First-principles data

- low-cristobalite SiO2(101) (single-silanol coverage: 4.9 nm⁻²), band of the skeletal bend at CH bonded to two C and Hf (mixed with the bend of CH bonded to two C and Hf; skeletal bend at Hf bonded to five C and three O; the higher in wavenumber of 2 such; 2 modes per cell) at the reacting site before the step O-Hf(C5H5)(OH)2* + H2O → O-Hf(OH)3* + CpH (earlier: HfCp(NMe2)3 binds at O-H and loses NMe2 as HNMe2, then H2O replaces the grafted group's NMe2 with OH, releasing HNMe2 (twice)), 1.6 nm² cell: r2SCAN+rVV10 portion of the band attributable to the stated motion 51 %